Simulation summary

With HSE06 (partly with r2SCAN force constants) + T-matrix and Boltzmann transport, we obtain for Ba at the Ga position in beta-Ga2O3 (q = -1 defects at 1x10^20 cm^-3 on fourfold (tetrahedral) Ga sites, ignoring scattering from mobile carriers) (remark: the same calculation in r2SCAN missed its lab check on dopants that give free carriers; the defect's scattering is probably a little low; the longest shear waves are probably too slow) an average rate of phonon scattering by defects at 1 THz of 4.6 ns⁻¹.
With r2SCAN + T-matrix and Boltzmann transport, we obtain for I on a lattice site in cubic diamond (C) (1 × 10²⁰ cm⁻³ defects in the +2 charge state, 1 unpaired electron each, excluding scattering by free carriers) (remark: this method missed its lab check on dopants that give free carriers; leaves out scattering by the defect's spin or reorientation) an average rate of phonon scattering by defects at 4 THz of 49 ns⁻¹, an average rate of phonon scattering by defects at 6 THz of 660 ns⁻¹, an average rate of phonon scattering by defects at 8 THz of 150 ns⁻¹, an average rate of phonon scattering by defects at 12 THz of 170 ns⁻¹, an average rate of phonon scattering by defects at 16 THz of 180 ns⁻¹ and an average rate of phonon scattering by defects at 24 THz of 160 ns⁻¹.
Calculations on H at an interstitial site in ZnInGaO4 (R3m, No. 160) (ordered host, 1×10²⁰ defects per cm³ in charge state +1, excluding free-carrier scattering) with HSE06 (partly with r2SCAN force constants) + T-matrix and Boltzmann transport (remark: the same calculation in r2SCAN missed its lab check on dopants that give free carriers; the defect's scattering is probably a little low; the real, disordered material conducts heat much less well; rough, as an atom is too loosely held to be harmonic) yield an average rate of phonon scattering by defects at 1.5 THz of 12 ns⁻¹.
With HSE06 (partly with r2SCAN force constants) + T-matrix and Boltzmann transport, we obtain for As at the O position in monoclinic HfO2 (threefold-coordinated O site, charge state +1, As relaxed off-site into an interstitial–vacancy-like configuration, free-carrier scattering neglected, defect concentration 1×10²⁰ cm⁻³) (remark: the same calculation in r2SCAN missed its lab check on dopants that give free carriers; the defect's scattering is probably a little low; the host's anharmonic force constants fit less well than usual) an average rate of phonon scattering by defects at 1.5 THz of 23 ns⁻¹, an average rate of phonon scattering by defects at 2 THz of 100 ns⁻¹, an average rate of phonon scattering by defects at 3 THz of 91 ns⁻¹, an average rate of phonon scattering by defects at 4 THz of 99 ns⁻¹, an average rate of phonon scattering by defects at 6 THz of 140 ns⁻¹ and an average rate of phonon scattering by defects at 8 THz of 130 ns⁻¹.
Calculations on Si on O's site in bixbyite In2O3 (Ia-3) (charge +4, Si relaxed off the site, like an interstitial beside a vacancy, no free-carrier scattering, 1e20 defects/cm³) with HSE06 (partly with r2SCAN force constants) + T-matrix and Boltzmann transport (remark: the same calculation in r2SCAN missed its lab check on dopants that give free carriers; the defect's scattering is probably a little low) yield an average rate of phonon scattering by defects at 0.5 THz of 1.3 ns⁻¹, an average rate of phonon scattering by defects at 1 THz of 31 ns⁻¹, an average rate of phonon scattering by defects at 1.5 THz of 290 ns⁻¹, an average rate of phonon scattering by defects at 2 THz of 290 ns⁻¹, an average rate of phonon scattering by defects at 3 THz of 220 ns⁻¹ and an average rate of phonon scattering by defects at 4 THz of 190 ns⁻¹.